r²SCAN+rVV10 gives Sn₂MoO₄ (space group Pbcn, #60) a total magnetic moment per atom of 0.00 Bohr magnetons per atom.

r2SCAN predicts that RuO₃ (space group Pm3̄m, #221) has a total magnetic moment per atom of 0.00 Bohr magnetons per atom.

r²SCAN+U gives LiNiO₂ (space group C2/m, #12) a total magnetic moment per atom of 0.00 Bohr magnetons per atom.

r2SCAN gives SrZrO3 (space group C2/c) a total magnetic moment per atom of 0.00 Bohr magnetons per atom.

r2SCAN gives InOF (space group Fddd) a total magnetic moment per atom of 0.00 Bohr magnetons per atom.

r²SCAN+rVV10 gives Mg₂(SO₄)S (space group P222₁, #17) a total magnetic moment per atom of 0.00 Bohr magnetons per atom.

r²SCAN+rVV10 predicts that CuInSn₂SiN₄ (space group P1, #1) has a total magnetic moment per atom of 0.00 Bohr magnetons per atom.

r²SCAN+rVV10 predicts that Cu₅BO₃Se (space group P1, #1) has a total magnetic moment per atom of 0.00 Bohr magnetons per atom.